transition-state theory on optB88-vdW//r²SCAN+rVV10 gives the reaction O-[C4H12NSi]* + AlMe3 → O-AlMe2* + [C4H12NSi]Me (AlMe3 = trimethylaluminium) at a full inhibitor layer of bis(dimethylamino)dimethylsilane (bound by SiMe2(NMe2)2 + H* → SiC4H12N* + C2H7N; 1.8 per nm²), less one molecule per cell, on amorphous Al2O3 with 7.2 OH per nm² (1.11 nm² cell, gas at 10 Pa) (remark: not checked against measurements; from a constrained structure, not a true saddle; one patch of a glass that a learned potential made; other bonds change too; the slab has a lower form; with estimated vibrations) a base-10 logarithm of the per-site net rate in s⁻¹ at 150 °C, assuming no competing reactions of -3.1, a base-10 logarithm of the per-site net rate in s⁻¹ at 250 °C, assuming no competing reactions of 0.0 and a base-10 logarithm of the per-site net rate in s⁻¹ at 350 °C, assuming no competing reactions of 0.8.
transition-state theory on rev-vdW-DF2//r²SCAN+rVV10 predicts that the reaction O-H* + MoO2Cl2 → O-MoO2Cl* + HCl at a full inhibitor layer of acetic acid (bound by AcOH + OH* → C2H3O2* + H2O; 3.4 per nm²), less one molecule per cell, on OH-terminated amorphous SiO2 (4.1 OH nm⁻²) (1.45 nm² supercell, gas pressure 10 Pa) (remark: not checked against measurements; an unconfirmed saddle; one patch of a glass that a learned potential made; the separated products may be too high; the slab has a lower form; with estimated vibrations) has a base-10 logarithm of the per-site net rate in s⁻¹ at 250 °C, assuming no competing reactions of -1.2, a base-10 logarithm of the per-site net rate in s⁻¹ at 400 °C, assuming no competing reactions of -1.1 and a base-10 logarithm of the per-site net rate in s⁻¹ at 550 °C, assuming no competing reactions of -0.9.
transition-state theory on optB88-vdW//r²SCAN+rVV10 predicts that the reaction O-H* + MoCl5 → O-MoCl4* + HCl at a full inhibitor layer of acetic acid (bound by AcOH + OH* → C2H3O2* + H2O; 6.7 per nm²), less one molecule per cell, on amorphous HfO2 with 6.7 OH per nm² (1.19 nm² cell, gas at 10 Pa) (remark: not checked against measurements; a surface atom is drawn up, over an unknown barrier; from a constrained structure, not a true saddle; one patch of a glass that a learned potential made; other bonds change too; with estimated vibrations) has a base-10 logarithm of the per-site net rate in s⁻¹ at 250 °C, assuming no competing reactions of -16.7, a base-10 logarithm of the per-site net rate in s⁻¹ at 400 °C, assuming no competing reactions of -13.4 and a base-10 logarithm of the per-site net rate in s⁻¹ at 550 °C, assuming no competing reactions of -11.3.
transition-state theory on r²SCAN+rVV10 gives the reaction Ru(CO)3(tmm·H)* + H2 → RuH(CO)3(tmm·H)* + H* (with that H on an atom that held the fragment) on β-Si3N4(0001) with 6.0 OH and 6.0 NH per nm², carrying the product of O-H* + Ru(tmm)(CO)3 → O-Ru(CO)3(tmm·H)* (1.50 nm² supercell, gas pressure 10 Pa) (remark: not checked against measurements; the product can fall back, so it assumes a further step that takes 1 s; the slab has a lower form; with estimated vibrations) a base-10 logarithm of the per-site net rate in s⁻¹ at 150 °C, assuming no competing reactions of -9.8, a base-10 logarithm of the per-site net rate in s⁻¹ at 250 °C, assuming no competing reactions of -9.6, a base-10 logarithm of the per-site net rate in s⁻¹ at 350 °C, assuming no competing reactions of -9.4 and a base-10 logarithm of the per-site net rate in s⁻¹ at 450 °C, assuming no competing reactions of -9.2.
transition-state theory on optB88-vdW//r²SCAN+rVV10 gives the reaction Mo(NMe2)4 → Mo(NMe2)3* + NMe2* (Mo(NMe2)4 = tetrakis(dimethylamido)molybdenum) on pristine W(110) (1.13 nm² supercell, gas pressure 10 Pa) (remark: r2SCAN+rVV10 missed its lab check on sticking probabilities; a higher saddle may lie on the way; a lower, reacted state exists; other bonds change too; the adsorbed molecule has a nearly broken bond) a base-10 logarithm of the per-site net rate in s⁻¹ at 150 °C, assuming no competing reactions of 4.2, a base-10 logarithm of the per-site net rate in s⁻¹ at 250 °C, assuming no competing reactions of 4.1, a base-10 logarithm of the per-site net rate in s⁻¹ at 350 °C, assuming no competing reactions of 4.1 and a base-10 logarithm of the per-site net rate in s⁻¹ at 450 °C, assuming no competing reactions of 4.1.
transition-state theory on r²SCAN+rVV10 gives the reaction MoCl5 → MoCl4* + Cl* at a full inhibitor layer of (dimethylamino)trimethylsilane (bound by SiMe3(NMe2) → SiC5H14N* + ½ H2; 2.0 per nm²), less one molecule per cell, on pristine Mo(110) (1.54 nm² supercell, gas pressure 10 Pa) (remark: not checked against measurements; an upper limit; with estimated vibrations) a base-10 logarithm of the per-site net rate in s⁻¹ at 250 °C, assuming no competing reactions of 4.1, a base-10 logarithm of the per-site net rate in s⁻¹ at 400 °C, assuming no competing reactions of 4.1 and a base-10 logarithm of the per-site net rate in s⁻¹ at 550 °C, assuming no competing reactions of 4.0.
transition-state theory on r²SCAN+rVV10 predicts that the reaction MoCl5 → MoCl5* (between the inhibitors) at a full inhibitor layer of acetylacetone (enol) (bound by Hacac → C5H7O2* + ½ H2; 2.5 per nm²) on pristine Ru(0001) (1.57 nm² supercell, gas pressure 10 Pa) (remark: not checked against measurements; from a constrained structure, not a true saddle; the adsorbed precursor is ionized, so this holds only at about one per cell; the inhibitors move aside, over an unknown barrier; the top may be a constrained point on the way into the layer; with estimated vibrations) has a base-10 logarithm of the per-site net rate in s⁻¹ at 250 °C, assuming no competing reactions of 4.1, a base-10 logarithm of the per-site net rate in s⁻¹ at 400 °C, assuming no competing reactions of 4.1 and a base-10 logarithm of the per-site net rate in s⁻¹ at 550 °C, assuming no competing reactions of 4.0.
transition-state theory on r²SCAN+rVV10 predicts that the reaction [C4H9S]* + AlMe3 → Me* + [C4H9S]AlMe2 (AlMe3 = trimethylaluminium) at a full inhibitor layer of butanethiol (bound by BuSH → C4H9S* + ½ H2; 6.1 per nm²) on pristine Cu(111) (1.48 nm² supercell, gas pressure 10 Pa) (remark: not checked against measurements; a higher saddle may lie on the way; from a constrained structure, not a true saddle; with estimated vibrations) has a base-10 logarithm of the per-site net rate in s⁻¹ at 150 °C, assuming no competing reactions of -28.8, a base-10 logarithm of the per-site net rate in s⁻¹ at 250 °C, assuming no competing reactions of -23.4 and a base-10 logarithm of the per-site net rate in s⁻¹ at 350 °C, assuming no competing reactions of -19.7.
transition-state theory on r²SCAN+rVV10 gives the reaction [C2H2N3]* + Ru(EtCp)2 → EtCp* + [C2H2N3]Ru(EtCp)* (Ru(EtCp)2 = bis(ethylcyclopentadienyl)ruthenium) at a full inhibitor layer of 1,2,4-triazole (bound by triazole → C2H2N3* + ½ H2; 5.6 per nm²) on clean TiN(100) (1.78 nm² supercell, gas pressure 10 Pa) (remark: not checked against measurements; from a constrained structure, not a true saddle; the final products' energy is unknown; with estimated vibrations) a base-10 logarithm of the per-site net rate in s⁻¹ at 150 °C, assuming no competing reactions of -96.4, a base-10 logarithm of the per-site net rate in s⁻¹ at 250 °C, assuming no competing reactions of -78.2 and a base-10 logarithm of the per-site net rate in s⁻¹ at 350 °C, assuming no competing reactions of -65.8.